Formula	Symmetry	Method	Magnetic moment [μB/atom]
triclinic Hf9C2N8	No. 2	r²SCAN	0.00
Hf2ZrSn2N2	P63/mmc	r²SCAN	0.00